Calculated properties

DFT-r2SCAN run on Ag2MgSiS4 (space group Pmn2_1) finished: directionally averaged hole effective mass (harmonic mean) = 1.044 m0